Within MACE-MPA-0 (machine-learned potential), the (100) surface of Hf2CoGe2 (P4/mbm) (9.3 Å film) is found to have a surface energy of 1.8 J m-2.
Within HSEsol, the (10-11) surface of AuCu2Sn4 (R-3m) (11.2 Å film) (remark: doubtful: it includes the strain energy of another functional's geometry) is found to have a surface energy of 0.7 J m-2.
The (010) facet of ordered Ta0.6Nb0.4C (Immm) (8.9 Å film) was studied in DFT-PBEsol, where its surface energy equals 1.8 J m-2.
The (001) facet of Ag6Al (I4/mmm) (13.5 Å film) was studied in DFT-r2SCAN, where its surface energy equals 1.0 J m-2.
The (110) facet of PdAuAgCu (P4mm) (8.1 Å film) was studied in DFT-PBEsol, where its surface energy equals 1.5 J m-2.
Within SCAN, the (110) facet of Al2SSe2 (Imm2) (10.8 Å film) (remark: doubtful: it includes the strain energy of another functional's geometry) is found to have a surface energy of 0.5 J m-2.
The (110) facet of NbN (I4_1md) (5.1 Å film) was studied in DFT (LDA) (remark: doubtful: it includes the strain energy of another functional's geometry), where its surface energy equals 3.4 J m-2.
Within DFT-PBEsol, the (100) surface of CaMgSb (I4/mmm) (8.8 Å film) is found to have a surface energy of 0.9 J m-2.
Within DFT (LDA), the (100) facet of InGeTe3 (P2_1/m) (11.1 Å film) is found to have a surface energy of 0.2 J m-2.
The (101) surface of RuIr5Ga4 (P4/mmm) (11.2 Å film) was studied in DFT-HSE06 (remark: doubtful: it includes the strain energy of another functional's geometry), where its surface energy equals 2.3 J m-2.
Within DFT-r2SCAN, the (11-20) facet of Cd2Zn3STe4 (R3m) (8.6 Å film) is found to have a surface energy of 0.2 J m-2.
The (100) facet of VNi3 (Pmmn) (4.0 Å film) was studied in MEAM (force field), where its surface energy equals 2.0 J m-2.
Within DFT-HSE06, the (11-20) facet of Ba2Rh (P-3m1) (4.4 Å film) (remark: doubtful: it includes the strain energy of another functional's geometry) is found to have a surface energy of 0.3 J m-2.
Within HSE12s, the (11-20) facet of Hf2Ni3CuAl2 (P3m1) (4.1 Å film) (remark: doubtful: it includes the strain energy of another functional's geometry) is found to have a surface energy of 2.1 J m-2.
Within SevenNet-0 (machine-learned potential), the (111) facet of La2NiGa6 (Fm-3m) (15.3 Å film) is found to have a surface energy of 0.9 J m-2.
The (010) facet of Mn2Ag2AlS6 (C2/m) (15.2 Å film) was studied in DFT-PBEsol, where its surface energy equals 0.6 J m-2.